| crystal | symmetry | method | absorption of a small sphere in water (400 to 700 nm) [μm²/μm³] | absorption of a small sphere in water (700 to 1350 nm) [μm²/μm³] |
|---|---|---|---|---|
| BaMg12Au6 | R-3m | DFT (r2SCAN) | 17 | 3.4 |
| SnGa<sub>2</sub>Rh<sub>5</sub>Ca<sub>2</sub> | P4/mbm | DFT (r2SCAN) | 20 | 5.7 |
| In<sub>3</sub>Cu<sub>2</sub>IrMg<sub>3</sub> | P-62m | DFT (r2SCAN) | 14 | 3.1 |
| Nb3Ru3Ir2 | Pmmm | DFT (r2SCAN) | 7.5 | 3.7 |
| SnAg<sub>2</sub>Se<sub>2</sub> | R-3m | DFT (r2SCAN) | 7.6 | 3.3 |
| ZnCuBa<sub>4</sub> | P4/mmm | r2SCAN+rVV10 | 35 | 7.8 |
| Sn<sub>6</sub>RhCa<sub>2</sub> | Amm2 | DFT (r2SCAN) | 21 | 5.0 |
| Sn<sub>4</sub>ZnAg<sub>3</sub>La<sub>2</sub> | P-4m2 | DFT (r2SCAN) | 14 | 5.1 |
| Pd<sub>4</sub>Ba<sub>3</sub>Sb<sub>4</sub> | Pmmm | r2SCAN+rVV10 | 17 | 8.5 |
| CrVB<sub>4</sub> | Immm | DFT (r2SCAN) | 15 | 5.2 |
| Zn<sub>4</sub>Pt<sub>4</sub>Sc<sub>3</sub> | Immm | DFT (r2SCAN) | 18 | 4.1 |
| Zn<sub>4</sub>AuMg | Cmcm | DFT (r2SCAN) | 8.3 | 2.1 |
| Al<sub>3</sub>CuSc<sub>2</sub> | R-3m | DFT (r2SCAN) | 19 | 6.1 |
| AgCuTi | P4/nmm | DFT (r2SCAN) | 17 | 3.8 |
| BiPt<sub>5</sub>Mg | P4/mmm | DFT (r2SCAN) | 12 | 3.1 |
| BaAgO2 | P4/mmm | DFT (r2SCAN) | 26 | 15 |
| Sc2ZrPd5 | Pbam | DFT (r2SCAN) | 16 | 6.2 |
| Mo<sub>3</sub>V<sub>5</sub> | Cmmm | DFT (r2SCAN) | 10 | 4.0 |
| Au5Ge | C2 | DFT (r2SCAN) | 19 | 3.4 |
| NbTi<sub>5</sub>C<sub>6</sub> | C2/m | DFT (r2SCAN) | 9.4 | 6.3 |
| Ga<sub>3</sub>NiSr | Cmcm | DFT (r2SCAN) | 19 | 4.8 |
| TaYbH<sub>7</sub> | P2<sub>1</sub>/m | DFT (r2SCAN) | 5.2 | 6.0 |
| Pd3PtAg3 | R-3 | DFT (r2SCAN) | 19 | 4.5 |
| Ga<sub>5</sub>Ru<sub>6</sub>Ta | Cmmm | DFT (r2SCAN) | 9.3 | 9.6 |
| Zn<sub>3</sub>Rh<sub>4</sub>As | P4/mmm | DFT (r2SCAN) | 14 | 5.2 |
| BaPdZnGe2 | I-4m2 | DFT (r2SCAN) | 17 | 9.5 |
| Na2Ca2Ta3O10 | I4/mmm | DFT (r2SCAN) | 1.9 | 23 |
| ZrIrPdSn | F-43m | DFT (r2SCAN) | 12 | 6.8 |
| TiNiRhIn | F-43m | DFT (r2SCAN) | 10 | 5.1 |
| Sc3Hf2Cu3 | Immm | DFT (r2SCAN) | 20 | 6.7 |
| SmTiGe | P4/nmm | DFT (r2SCAN) | 14 | 5.8 |
| YFe4P12 | Im-3 | DFT (r2SCAN) | 5.3 | 0.86 |